Computed values

Within TPSS, MgZr3Ir2NiGa2 [Amm2] is found to have a calculated band gap of 0.00 eV.
Within DFT-r2SCAN, Fe8Ag [I4/mmm] is found to have a density of states within about 0.2 eV of the Fermi level of 0.637 states/eV per atom, a spin polarisation near the Fermi level of -61.48 % and a largest spin moment on one atom of 2.745 μB.